DFT results

Crystal	Space group	Case	Method	Remark	Result
HfZr2Nb2N5	Cm	+3% uniaxial strain along [010], other dimensions held	DFT-PBEsol	doubtful	energy relative to the unstrained structure 14.81 meV/atom
tin germanide (Sn4Ge3)	C2/m	-	revPBE	-	mean atomic volume 26.0 Å3/atom